| Crystal | Space group | System | Theory | Remark | Ionization potential [eV] |
|---|---|---|---|---|---|
| Hg2InRbTe4(010) surface | I222 | d_slab = 8.8 Å | DFT-HSE06 | - | 6.04 |
| CaP4(010) surface | P21/c | d_slab = 7.7 Å | r2SCAN+D3(BJ)-ATM | - | 4.51 |
| lithium cadmium borate(001) surface | P-1 | d_slab = 11.0 Å | DFT-HSE06 | - | 6.91 |
| S4Sb6Te5 | C2/m | isolated sheet, 1 layer thick | r2SCAN+D3(BJ) | - | 5.48 |
| F6KRh(11-20) surface | R-3m | d_slab = 7.5 Å | DFT-r2SCAN | - | 8.27 |
| ordered Mg0.5Hg0.5S(010) surface | Cm | d_slab = 8.2 Å | PBEsol+D3 | - | 6.14 |
| Al3AsGaN3(11-20) surface | P3m1 | d_slab = 6.5 Å | r2SCAN+D3(BJ)-ATM | - | 4.76 |
| GaAl2PSb2 | Cm | (010) surface, 4.2 Å film | DFT-PBEsol | - | 5.27 |
| SnGe4S2Se3 | R3m | (11-20) surface, 7.8 Å film | HISS | doubtful: the cells may differ in a second way, such as a distortion that only some of them made, so their differences needn't come from the stated change | 5.33 |
| ordered In0.2Al0.8P0.8As0.2(11-20) surface | R3m | d_slab = 7.9 Å | DFT-HSE06 | - | 6.06 |
| ordered Sc0.5In0.25Al0.25N(110) surface | P4mm | d_slab = 11.1 Å | DFT-r2SCAN | - | 4.03 |
| orthorhombic silver aluminate(100) surface | - | d_slab = 13.4 Å | DFT-HSE06 | - | 6.06 |
| ScAgF4 | P21/c | (110) surface, 9.7 Å film | r2SCAN+D3(BJ) | - | 6.83 |
| O4PuSr(11-20) surface | R-3m | d_slab = 3.9 Å | DFT-r2SCAN | - | 4.29 |
| GeSi2(110) surface | I41/amd | film thickness: 6.9 Å, termination: H | DFT-HSE06 | - | 5.59 |
| BeZn2Te3 | P3m1 | (11-20) surface, 4.2 Å film | TASK | - | 5.77 |
| Ga5P2AsSb2 | Imm2 | (100) surface, 8.1 Å film | DFT-r2SCAN | - | 4.85 |
| AuCa4N2Sn(110) surface | Amm2 | d_slab = 5.7 Å | DFT-HSE06 | - | 2.79 |
| Cd2P2Ra(100) surface | I4/mmm | d_slab = 8.5 Å | DFT-r2SCAN | - | 3.68 |
| PtSSe | P-3m1 | isolated sheet, 1 layer thick | optB88-vdW | doubtful | 5.64 |
| Cd2HgTe3(100) surface | Pmn21 | d_slab = 4.6 Å | optB88-vdW | - | 5.38 |
| ordered In0.4Al0.6P0.4As0.6(100) surface | C2 | d_slab = 13.6 Å | DFT-HSE06 | - | 4.99 |
| Br4Cl2HfIn2(110) surface | C2/m | d_slab = 11.7 Å | r2SCAN+SOC | - | 6.60 |
| Ga2NP(010) surface | Cm | d_slab = 8.8 Å | r2SCAN+rVV10 | - | 5.12 |